Calculated properties

Calculations on Gd3RbNa2S6 [C2/m] with HSE06 (remark: doubtful: the k-points may have missed a band edge, or a crossing of bands) yield a calculated energy band gap of 3.19 eV.
With PBEsol, we obtain for La3CuSnSe7 [P63] a calculated energy band gap of 1.16 eV.
With HISS, we obtain for Nb3N [R-3c] a calculated energy band gap of 0.00 eV.
Calculations on Ge5HfN8 [R-3m] with r2SCAN yield a calculated energy band gap of 1.39 eV.
Calculations on SnPb3F4Br4 [Cm] (-1.6% uniaxial strain along [010]) with HSE06 yield a calculated energy band gap of 3.33 eV.
Calculations on krypton (Kr) [Pm-3n] with HSE06+D3 yield a calculated energy band gap of 8.45 eV. When Kr (solid, Fm-3m) is measured, the band gap is 11.61 eV.
With DD-RSH-CAM, we obtain for RbClF2 [R-3m] a calculated energy band gap of 9.46 eV.
With HSE06, we obtain for CdCuOS [P4/nmm] (remark: doubtful: it relaxed to a cell whose proportions differ from the given one's by over 8%) a calculated energy band gap of 0.00 eV.
With HSE12s, we obtain for TiNiCuAl [F-43m] (+0.5% isotropic strain within the (001) plane) a calculated energy band gap of 0.00 eV.
Calculations on 4H-silicon carbide [P63mc] (-0.5% isotropic strain within the (10-10) plane) with LDA yield a calculated energy band gap of 2.17 eV. In the lab, unstrained SiC (4H, P63mc) shows a band gap of 3.2 eV (indirect).
With PBEsol, we obtain for MgPb3SnS5 [R3m] (-3.6% [0001] uniaxial strain) (remark: doubtful: the gap is so narrow that the bands may be crossed or inverted) a calculated energy band gap of 0.04 eV.
With r2SCAN, we obtain for Au2InGaO4 [P-6m2] (remark: doubtful: the gap is so narrow that the bands may be crossed or inverted) a calculated energy band gap of 0.11 eV.
With EV93, we obtain for Cu2CdSiSSe3 [Cm] a calculated energy band gap of 0.97 eV.
Calculations on tetragonal germanium disulfide [I-42d] (same cell size and shape as SiS2) with DD-r²SCANH yield a calculated energy band gap of 3.81 eV. Measurements on unstrained GeS2 (amorphous) find an optical gap of 3.2 eV (298 K, approximate).
Calculations on MgCN2 [R-3m] (+2% biaxial strain in the (11-20) plane, other dimensions held) with HSE06 yield a calculated energy band gap of 4.90 eV.
Calculations on ordered Sn0.125Si0.375Ge0.5 [P3m1] (1.5 GPa) with PBEsol yield a calculated energy band gap of 0.00 eV.